Computed values

nickel trialuminide (NiAl3) (Pmmm, no. 47), (001) in-plane biaxial strain of +0.8% by GGA-PBEsol -> min. optical phonon freq. at Γ (imag. as negative) 138.0 cm-1
InKS2 (C2, no. 5) by PET-MAD-S 1.6 (machine-learned potential) -> min. optical phonon freq. at Γ (imag. as negative) 36.44 cm-1
Al4NP2As (Pmm2) by GFN1-xTB (tight binding) -> min. optical phonon freq. at Γ (imag. as negative) 67.62 cm-1
BeCdHgS3 (Cm, no. 8) by PET-MAD-S 1.6 (machine-learned potential) -> min. optical phonon freq. at Γ (imag. as negative) 36.35 cm-1
Al2In4Sr3 (C2/m, no. 12) by PET-OMat-S (machine-learned potential) -> min. optical phonon freq. at Γ (imag. as negative) 35.10 cm-1
ordered CaIn3Si0.5Ge0.5 (Amm2, no. 38) by PET-OMat-S (machine-learned potential) -> min. optical phonon freq. at Γ (imag. as negative) -43.54 cm-1
BaHgSi (P6_3/mmc, no. 194) by r2SCAN meta-GGA -> min. optical phonon freq. at Γ (imag. as negative) 50.86 cm-1
AlN2V7 (Fm-3m, no. 225) by PET-MAD-S 1.6 (machine-learned potential) -> min. optical phonon freq. at Γ (imag. as negative) 42.54 cm-1
Ni5Ir (P4/mmm) by MACE-MPA-0 (machine-learned potential) -> min. optical phonon freq. at Γ (imag. as negative) 87.71 cm-1
ordered CdSe0.5Te0.5 (P-4m2, no. 115), +1% strain applied along the [100] axis by Stillinger-Weber (force field) -> min. optical phonon freq. at Γ (imag. as negative) 87.93 cm-1
AlMnPb (P4/nmm, no. 129) by DFT-LDA (remark: doubtful) -> min. optical phonon freq. at Γ (imag. as negative) 74.94 cm-1
KTe2Zr (R3m, no. 160) by HSE06 hybrid DFT -> min. optical phonon freq. at Γ (imag. as negative) 91.65 cm-1
CoFePdPt (I-4m2, no. 119) by SevenNet-l3i5 (machine-learned potential) -> min. optical phonon freq. at Γ (imag. as negative) -105.9 cm-1
Ag2NiSn (P3m1, no. 156) by PET-OMat-S (machine-learned potential) -> min. optical phonon freq. at Γ (imag. as negative) 46.91 cm-1
CsFGeO3Pb (P-6m2, no. 187) by GGA-PBEsol -> min. optical phonon freq. at Γ (imag. as negative) -192.3 cm-1
ordered Ba0.25Sr0.75S (P4/mmm, no. 123) by GGA-PBEsol -> min. optical phonon freq. at Γ (imag. as negative) 52.51 cm-1